Simulation summary

DFT (r2SCAN) predicts that a Ga atom (bonded to 4 O; 3.26 Å from the defect) at an O vacancy holding one H (charge +1; as H on metal; the missing O was bonded to 1 Ga and 2 Zn; nearest metals Ga at 1.8 Å, Zn at 2.1 Å, Zn at 2.8 Å, In at 3.1 Å and Ga at 3.7 Å) in amorphous InGaZnO4 with a low mass density of 4.75 g cm⁻³ (remark: such values missed their lab check; a learned potential made the glass) has a quadrupole coupling C_Q of ⁷¹Ga of 20.6 MHz and a field-gradient asymmetry η of 0.62.